Computed values

Ti2SnH3 [P4/nmm]; r2SCAN meta-GGA; average volume per atom: 11.3 Å3/atom